| Crystal | Space group | System | Method | Remark | Result | experiment |
|---|---|---|---|---|---|---|
| barium lanthanum sulfide (BaLa₂S₄) | Pnma | (001) face, terminated by S over S and Ba, from the bulk band edges | HSE06 | - | electron affinity 3.67 eV | - |
| body-centered cubic Zr | - | (100) face, terminated by Zr over Zr | r2SCAN | - | work function 3.16 eV | Zr (β (bcc), Im-3m): work function 4 eV (polycrystal) |
| In₈SbAs₇ | F-43m | neutral Sb vacancy, antimony-rich environment | r²SCAN+rVV10 | - | unrelaxed formation energy 3.16 eV | - |
| GdFe4Al8 | I4/mmm | (110) surface, ending in half a plane of Fe over 2 Al | r2SCAN | - | surface energy 2.00 J/m2 | - |
| mercury zinc selenide (Hg₂ZnSe₃) | Cc | - | r²SCAN+rVV10 | - | states at Fermi level with spin-orbit coupling 0.001 per eV per atom | - |
| Ge₂P₂S₆ | Pc | electron self-trapping | r²SCAN+rVV10 | - | trapping energy 0.19 eV; level below conduction band 1.22 eV; distortion energy 1.03 eV | - |
| yttrium titanium silicide (YTiSi) | P4/nmm | (001) face, terminated by Y over Si | r2SCAN | - | moment within spheres of topmost atoms (Ti) 0.65 μB | - |
| CaInF5 | C2/c | Li on Ca's site | HSE06 | further charges may be stable | transition level above valence band (0/-1) 1.17 eV; transition level below conduction band (0/-1) 6.20 eV | - |